Calculated properties

According to PBE, a neutral Te vacancy (next to 1 Te and 2 Zr) in a sheet of Te5Zr (Zr-rich limit, 36-atom supercell) has a defect formation enthalpy ΔH_f of 0.18 eV.
According to LDA, a neutral Ba interstitial in Ba2IrO4 [I4/mmm] (35-atom cell, from the pure elements) has a defect formation enthalpy ΔH_f of 1.90 eV.
According to SevenNet-0 (machine-learned potential), a neutral S interstitial in CoSbS [P213] (24-atom cell, from the pure elements) has a defect formation enthalpy ΔH_f of 1.12 eV.
According to r2SCAN, a neutral Pb interstitial in BaPbZr2O6 [Amm2] (30-atom cell, from the pure elements) (remark: doubtful: it includes the strain energy of another functional's geometry) has a defect formation enthalpy ΔH_f of 6.04 eV.
According to MACE-MPA-0 (machine-learned potential), a neutral In vacancy in Ag4In [P-6m2] (In-rich limit, 40-atom supercell) has a defect formation enthalpy ΔH_f of -0.06 eV.
At the MACE-MPA-0 (machine-learned potential) level, a neutral Ga vacancy (next to 1 Ga and 3 Te) in ordered GaTe0.5Se0.5 [R3m] (28-atom host supercell, chemical potentials taken from the elemental phases) (remark: doubtful: it includes the strain energy of another functional's geometry) shows a defect formation enthalpy ΔH_f of 1.81 eV.
According to SCAN, a neutral As antisite on the Sb site (next to 4 Ga) in AlAsGa2Sb2 [Imm2] (30-atom host supercell, chemical potentials taken from the elemental phases) (remark: doubtful: it includes the strain energy of another functional's geometry) has a defect formation enthalpy ΔH_f of -0.40 eV.
According to PBE, a neutral Si vacancy (next to 1 Co and 3 Ni) in CoNiSi4 [Imma] (24-atom host supercell, chemical potentials taken from the elemental phases) has a defect formation enthalpy ΔH_f of 1.91 eV.
According to SevenNet-l3i5 (machine-learned potential), a neutral Br vacancy in HfNBr [Pmmn] (24-atom cell, from the pure elements) (remark: doubtful: it includes the strain energy of another functional's geometry) has a defect formation enthalpy ΔH_f of 2.71 eV.
According to PBE+D3(BJ), a neutral Se vacancy (site 1 of 4) in ordered MoS0.75SeTe0.25 [Pm] (24-atom host supercell, chemical potentials taken from the elemental phases) has a defect formation enthalpy ΔH_f of 2.86 eV.
According to PBEsol, a neutral N vacancy in CNZr3 [R3c] (30-atom host supercell, chemical potentials taken from the elemental phases) has a defect formation enthalpy ΔH_f of 3.91 eV.
At the PBEsol level, a neutral O vacancy (next to 3 Al and 1 Cu) in Al4CuMgO8 [F-43m] (28-atom host supercell, chemical potentials taken from the elemental phases) shows a defect formation enthalpy ΔH_f of 3.85 eV.
At the PBEsol level, a neutral C vacancy (site 1 of 4) in Zr2Ta5C7 [P-1] (28-atom cell, from the pure elements) shows a defect formation enthalpy ΔH_f of 0.76 eV.
At the PBE+D3(BJ) level, a neutral Se vacancy in ordered CuSe0.5Te0.5 [Pmm2] (32-atom host supercell, chemical potentials taken from the elemental phases) shows a defect formation enthalpy ΔH_f of 1.02 eV.
According to LDA, a neutral interstitial O atom in wurtzite CdSe (Se-rich limit, 36-atom supercell) (remark: doubtful: it includes the strain energy of another functional's geometry) has a defect formation enthalpy ΔH_f of -0.28 eV.
According to PBEsol, a neutral O vacancy (site 4 of 6) in TiSiO4 [P2] (36-atom cell, from the pure elements) (remark: doubtful: it includes the strain energy of another functional's geometry) has a defect formation enthalpy ΔH_f of 5.63 eV.